First-principles data

PBEsol on r2SCAN geometries run on additional lithium atom in an amorphous Si-rich SiN:H matrix with 13 atomic percent hydrogen, EF at midgap (remark: not checked against measurements; the glass is a bond-switching model) finished: thermodynamically stable charge state = 1 e
r2SCAN run on rutile SnO₂, (V_O–F_O) defect complex, minimum-energy configuration at every charge state (remark: not checked against measurements) finished: lowest principal value of the defect elastic dipole, q = +1, Fermi energy at the valence-band maximum (expansion positive) = -2.8 eV, intermediate principal value of the elastic dipole tensor (positive = expansive) for charge state +1, Fermi level at the VBM = 0.3 eV, P1 in the +1 charge state for EF = Ev (elastic dipole principal values ordered P1 ≥ P2 ≥ P3, positive for dilatation of the crystal) = 9.3 eV
harmonic transition-state theory on RPBE//rev-vdW-DF2 run on acetylacetonate detachment step on Al–Co-terminated CoAl(110) (Al(N(CH₃)₂)2(acac)* → Al(N(CH₃)₂)2* + acac*), acac: acetylacetonate finished: log10 of the backward rate constant in site⁻¹ s⁻¹ at 300 °C and unit coverages = 9.2, log10 of the probability of reaction per surface impingement from the gas at 300 °C = -17.1
optB88-vdW//rev-vdW-DF2 run on reaction Si(CH3)(N(C(CH3)(NCH(CH3)2))(CH(CH3)2))* → iPr-amd* + SiCH3* on Co(0001), iPr-amd: N,N'-diisopropylacetamidinate (remark: the same calculation in rev-vdW-DF2 missed its lab check) finished: activation barrier relative to the adsorbed reactant = 0.30 eV